Simulation summary

Within r²SCAN, intermetallic Hf$_{2}$Co$_{7}$ (Fmmm, #69) is found to have a ΔH$_{f}$ of -0.20 eV per atom. In4SbAs3 (P-43m) was studied in r²SCAN, where its mean atomic volume equals 30.1 Å³/atom. YIrH6 (R-3m) was studied in a learned potential, which relaxed it where DFT didn't, where its volume V from ML-potential-only geometry optimization equals 8.30 Å³/atom, its MLIP formation energy of the MLIP-relaxed structure equals -0.389 eV per atom and its ML-potential energy above competing phases at the potential's own optimised structure equals 73 meV/atom. Mn2O(PO4) (C2/c) was studied in r2SCAN+U+rVV10, where its theoretical density equals 4.01 g/cm3 and its formation energy ΔE$_{cp}$ relative to the most competing phases equals 26 meV/atom. Within HSE06, AuO(OH) (Pmn21) is found to have a theoretical minimum direct energy gap of 3.76 eV, a theoretical density of 7.43 g/cm3 and a formation energy ΔE$_{cp}$ relative to the most competing phases of 68 meV/atom. the titanium iron cobalt silicide Ti$_{2}$FeCo$_{3}$Si$_{2}$ (Pn$\bar{3}$m, #224) was studied in r²SCAN, where its maximum on-site magnetic moment equals 1.04 μ_B, its magnetic polarization J equals 0.38 T, its abs((N_↑ − N_↓)/(N_↑ + N_↓)) at E$_{F}$ equals 100 % and its energy of the lowest non-ferromagnetic order relative to the ferromagnetic state equals 6 meV per magnetic atom. Within HSE06, Mg$_{3}$S$_{2}$Te (Cmc2$_{1}$, #36) is found to have a theoretical bandgap energy of 3.76 eV. Within r2SCAN+U, AsMnNaO$_{4}$ (Pc, #7) is found to have a theoretical bandgap energy of 2.93 eV. Within r²SCAN, CdCl$_{2}$HgP (C2/m, #12) is found to have a mean atomic volume of 24.0 Å³/atom. H$_{3}$La$_{2}$N (R3m, #160) was studied in r²SCAN, where its theoretical bandgap energy equals 1.93 eV. the mercury nickel tungsten oxide Hg$_{2}$NiWO$_{6}$ (R3, #146) was studied in r²SCAN, where its maximum on-site magnetic moment equals 1.61 μ_B, its magnetic polarization J equals 0.08 T and its energy of the lowest non-ferromagnetic order relative to the ferromagnetic state equals 0.0 meV per magnetic atom. the nickel beryllium silicide Ni$_{6}$BeSi$_{2}$ (P$\bar{6}$2m, #189) (treated as non-magnetic) was studied in r²SCAN, where its mean atomic volume equals 10.2 Å³/atom.